Simulation summary

formula	symmetry	system	functional	remark	result
Ni5SnGe	#123	-	PBEsol+DMFT	-	largest lasting moment of a d shell in the paramagnet 0.035 μB; largest instantaneous moment of a d shell 0.976 μB
La3CrAl3Ge2	#189	-	PBEsol+DMFT	-	largest lasting moment of a d shell in the paramagnet 3.441 μB; largest instantaneous moment of a d shell 3.687 μB
FePt2Ni	-	(100) surface slab, about 9 Å thick	PBEsol+DMFT	-	largest lasting moment of a d shell in the paramagnet 2.905 μB; largest instantaneous moment of a d shell 3.026 μB
Hf2FeNi6	#12	-	PBEsol+DMFT	-	largest lasting moment of a d shell in the paramagnet 1.624 μB; largest instantaneous moment of a d shell 2.218 μB
CoCu	#156	-	PBEsol+DMFT	-	largest lasting moment of a d shell in the paramagnet 0.827 μB; largest instantaneous moment of a d shell 1.624 μB
CrPdAs	#62	(001) slab, 11.3 Å film	PBEsol+DMFT	-	largest lasting moment of a d shell in the paramagnet 3.973 μB; largest instantaneous moment of a d shell 4.122 μB
CoAs2O6	P-31m	(10-11) surface, 6.1 Å film	PBEsol+DMFT	not the ground state	largest lasting moment of a d shell in the paramagnet 2.950 μB; largest instantaneous moment of a d shell 2.962 μB
Co4NiSi5	#83	-	PBEsol+DMFT	-	largest lasting moment of a d shell in the paramagnet 0.167 μB; largest instantaneous moment of a d shell 1.304 μB
ScFeSi	I4/mmm	(100) surface, 3.8 Å film	PBEsol+DMFT	-	largest lasting moment of a d shell in the paramagnet 1.873 μB; largest instantaneous moment of a d shell 2.317 μB
InNiO3	#62	(001) slab, 7.6 Å film	PBEsol+DMFT	-	largest lasting moment of a d shell in the paramagnet 1.005 μB; largest instantaneous moment of a d shell 1.405 μB
D019 Mn3Sn	-	-	PBEsol+DMFT	-	largest lasting moment of a d shell in the paramagnet 3.479 μB; largest instantaneous moment of a d shell 3.639 μB
BaCoSi	#129	neutral vacant silicon site (Va_{Si}), 24-atom cell	PBEsol+DMFT	-	largest lasting moment of a d shell in the paramagnet 0.235 μB; largest instantaneous moment of a d shell 1.377 μB
Ca2MgRuO6	C2/m	-	PBEsol+DMFT	-	largest lasting moment of a d shell in the paramagnet 1.312 μB; largest instantaneous moment of a d shell 2.050 μB
Ti3CoZn2	P4/mmm	(110) surface, 8.5 Å film	PBEsol+DMFT	-	largest lasting moment of a d shell in the paramagnet 0.832 μB; largest instantaneous moment of a d shell 1.915 μB; mass enhancement of the quasiparticles 1.570
Ta9Ni2S6	#189	-	PBEsol+DMFT	-	largest lasting moment of a d shell in the paramagnet 0.067 μB; largest instantaneous moment of a d shell 1.091 μB
WRh8	#139	-	PBEsol+DMFT	-	largest lasting moment of a d shell in the paramagnet 0.101 μB; largest instantaneous moment of a d shell 1.300 μB; mass enhancement of the quasiparticles 1.189
Nb2MoGe6	#21	-	PBEsol+DMFT	-	largest lasting moment of a d shell in the paramagnet 0.090 μB; largest instantaneous moment of a d shell 1.756 μB; mass enhancement of the quasiparticles 1.092
ZrCo5	#216	nickel at the cobalt position (Ni_{Co}) (16-fold site), 1 in 20	PBEsol+DMFT	-	largest lasting moment of a d shell in the paramagnet 1.563 μB; largest instantaneous moment of a d shell 1.847 μB
Cu4MnSi2S7	#1	-	PBEsol+DMFT	-	largest lasting moment of a d shell in the paramagnet 4.756 μB; largest instantaneous moment of a d shell 4.783 μB
HfFe4Pt	#216	-	PBEsol+DMFT	-	largest lasting moment of a d shell in the paramagnet 1.404 μB; largest instantaneous moment of a d shell 2.171 μB
FeNiAs	P31m	neutral As vacancy (next to 6 Fe and 3 Ni), 27-atom cell	PBEsol+DMFT	not the ground state	largest lasting moment of a d shell in the paramagnet 2.396 μB; largest instantaneous moment of a d shell 2.657 μB
W2MoSe2Te4	P3m1	-	PBEsol+DMFT	-	largest lasting moment of a d shell in the paramagnet 0.000 μB; largest instantaneous moment of a d shell 1.773 μB
Fe3Al4	#12	-	PBEsol+DMFT	-	largest lasting moment of a d shell in the paramagnet 1.470 μB; largest instantaneous moment of a d shell 2.106 μB
Ca4Al6O13 (tetracalcium trialuminate)	#217	copper at the aluminum position (Cu_{Al}), 1 in 12	PBEsol+DMFT	-	largest lasting moment of a d shell in the paramagnet 0.013 μB; largest instantaneous moment of a d shell 0.821 μB